Formula  Symmetry  System  Method  Remark  Surface energy per unit area [J/m²]  measured
(010) GaAl2P3 surface  Imm2, no. 44  d_slab = 11.6 Å  PW91  -  0.94  -
(10-10) MgZn2-type HfAl2 surface  -  d_slab = 13.5 Å  PBEsol  -  1.86  -
TaW  Imma  (010) surface, 6.8 Å film  PBE  -  2.95  -
(010) PdNiGe2 surface  P2_1/m, no. 11  d_slab = 3.5 Å  PBEsol  -  1.28  -
(110) NaC surface  I4_1/acd, no. 142  d_slab = 9.5 Å  PBE  doubtful: it includes the strain energy of another functional's geometry  0.43  -
periclase (MgO)  -  (110) face, d_slab = 19.3 Å  r2SCAN+D4  doubtful: it includes the strain energy of another functional's geometry  2.64  MgO (Fm-3m): mean surface energy = 1 J/m² (298 K, in vacuum)
(10-10) HfTa2C3 surface  P-3m1, no. 164  d_slab = 8.3 Å  PBE  -  3.80  -
(010) ZrNb3 surface  Cmmm, no. 65  d_slab = 9.6 Å  RPBE  doubtful: it includes the strain energy of another functional's geometry  1.74  -
CrFe4  C2/m  (100) surface, 17.2 Å film  PBE  doubtful: it includes the strain energy of another functional's geometry  2.79  -
(110) ScTaGe4 surface  F222, no. 22  d_slab = 8.9 Å  PBE  -  1.47  -
(010) InGa2N3 surface  Imm2, no. 44  d_slab = 5.0 Å  rev-vdW-DF2  doubtful: it includes the strain energy of another functional's geometry  1.87  -
(100) HfSiO4 surface  P-42_1m, no. 113  d_slab = 9.0 Å  PBEsol  -  0.62  -